Within collision-limit rate theory on ωB97M-V//ωB97X-D3(BJ), the gas-phase protolysis IrCl3 + CH3CH(CH3)OH → Ir(CH3CH(CH3)O)Cl2 + HCl (remark: this method missed its lab check on rates; no saddle was found, and the real rate may be far lower; needs a change of spin, so may be far slower; the pair may be trapped as a complex; strong spin-orbit coupling is left out) is found to have a log10 of an upper bound on the reaction probability per collision (100 °C, singlet path, high-pressure limit) of -3.5, a log10 of an upper bound on the reaction probability per collision (200 °C, singlet path, high-pressure limit) of -3.4, a log10 of an upper bound on the reaction probability per collision (300 °C, singlet path, high-pressure limit) of -3.3 and a log10 of an upper bound on the reaction probability per collision (400 °C, singlet path, high-pressure limit) of -3.2.

An O atom (bonded to 3 In and 1 Ga; 3.86 Å from the defect) at an O vacancy holding one H (charge +1; as H on metal; the missing O was bonded to 4 In; nearest metals In at 2.0 Å, In at 2.2 Å, In at 2.3 Å, In at 2.6 Å and In at 3.6 Å) in amorphous In-Ga oxide (In:Ga = 2:1) was studied in DFT (r2SCAN) (remark: such values missed their lab check; a learned potential made the glass), where its ¹⁷O quadrupole coupling constant (C_Q) equals -1.88 MHz and its EFG asymmetry parameter η equals 0.67.

Silver on the magnesium site (Ag_Mg) in rock-salt MgO (charge +1, spin 1, about Oh symmetry, nucleus: Mg with 6 O at 2.08 to 2.13 Å, 3.01 Å from the atom with the most spin, mean of 12 alike) was studied in hybrid DFT (HSE06), where its N↑ − N↓ in the atom's Voronoi cell equals -0.004 electrons and its integrated p spin density inside the atomic PAW sphere equals -0.001 electrons.

Within harmonic transition-state theory on optB88-vdW//rev-vdW-DF2, the formation of AlI₂* and I* from AlI₃* on the Al/Ir-terminated IrAl(110) slab with F preadsorbed at an areal density of 9.8 nm⁻² (1.02 nm² surface supercell) (remark: the same calculation in rev-vdW-DF2 missed its lab check on clean surfaces' barriers; the surface itself rearranges; the layer rearranges into a higher form than its reference, and a lower one may exist; an adsorbate has partly split; it may split as it lands; a ligand has nearly left the adsorbed molecule; the layer has a lower arrangement that the search missed; the barrier may be too high, as the path starts above the reactants' lowest state; the saddle has no imaginary mode on a rigid slab; the search may have missed a lower arrangement of the layer; may include a further rebuilding of the surface; may be too fast, as any rise to the separated fragments isn't counted) is found to have a log10 of the forward rate constant in s⁻¹ at 200 °C of 7.9, a log10 of the forward rate constant in s⁻¹ at 300 °C of 8.6 and a log10 of the forward rate constant in s⁻¹ at 400 °C of 9.1.